Computed values

Q: What does GAM give for the point defect Al_{Ge} (6-fold site) in hafnium digermanide (HfGe2) (C2/c, monoclinic) (1/20 substitution)?
A: The electronic density of states near the Fermi level (within about 0.4 eV) is 0.289 states/eV per atom.

Q: What does DFT (LDA) give for the point defect V_{Ag}× (site 2 of 4) in intermetallic AgAl (I4mm, tetragonal) (supercell size: 24 atoms)?
A: The electronic density of states near the Fermi level (within about 0.4 eV) is 0.365 states/eV per atom.

Q: What does DFT-PBEsol give for the (010) surface of Sc3Ir2Co (Cmmm) (6.7 Å film)?
A: The specific surface energy is 2.03 J/m2.

Task: estimate the vdW-DF3-opt2 result for Cd substituting for Au (site 1 of 3) in Au5Cu3 (Cmmm) (1 in 20).
Answer: electronic density of states near the Fermi level (within about 0.4 eV) 0.291 states/eV per atom

Q: What does DFT (r2SCAN) give for a 2D slab of GST-124 (GeSb2Te4) (Pbam, orthorhombic) (1L nanosheet)?
A: The electron affinity is 3.78 eV.

Task: estimate the DFT (LDA) result for RbLiCdTe2 (rubidium lithium cadmium telluride) (I-4m2, tetragonal).
Answer: mh* (harmonic average over directions) 0.324 m₀

Task: estimate the vdW-DF-cx result for Ta4AlC3 (P63/mmc).
Answer: electronic density of states near the Fermi level (within about 0.4 eV) 0.303 states/eV per atom

Task: estimate the DFT-PBEsol result for the (100) surface of HfNbAu (P4/nmm) (3.4 Å film).
Answer: electronic density of states near the Fermi level (within about 0.2 eV) 0.951 states/eV per atom

Task: estimate the DFT (r2SCAN) result for ZnCu3Sn3SiP8 (C2, monoclinic).
Answer: volume per atom 20.5 Å^3/atom

Q: What does hybrid DFT (HSE06) give for the point defect Al_{In} in ordered In0.5Ga0.5P0.75As0.25 (Amm2, orthorhombic) (1/8 substitution) (remark: doubtful: it includes the strain energy of another functional's geometry)?
A: The substitution energy is -0.76 eV.

Task: estimate the hybrid DFT (HSE06) result for intermetallic Ti4MoIr5(1 1 0) surface (P4/mmm, tetragonal) (8.1 Å slab) (remark: doubtful: it includes the strain energy of another functional's geometry).
Answer: specific surface energy 2.64 J/m2

Task: estimate the SOGGA result for the point defect V_{Ir}× (site 3 of 3) in intermetallic Sc2Ir3Sn2 (R3m, rhombohedral) (supercell size: 28 atoms).
Answer: electronic density of states near the Fermi level (within about 0.4 eV) 0.451 states/eV per atom

Q: What does GAM give for a sheet of Ga6Se5S (remark: doubtful)?
A: The ionization potential is 5.80 eV.

Task: estimate the rev-vdW-DF2 result for a sheet of PbSnTe2 (Amm2) (3 layers).
Answer: mh* (harmonic average over directions) 0.122 m₀

Q: What does r2SCAN+D4 give for the point defect Hg_{Li} in LiLuC2O6 (R-3, rhombohedral) (1/4 substitution)?
A: The total magnetic moment per cell is 1 μB and the highest spin magnetic moment among all atomic sites is 0.357 μB.

Q: What does r2SCAN+rVV10 give for the point defect As_{Te} in Cs2Mn3Te4 (cesium manganese telluride) (Ibam, orthorhombic) (1/16 substitution) (remark: not the ground state; doubtful: it includes the strain energy of another functional's geometry)?
A: The substitution energy is 1.36 eV.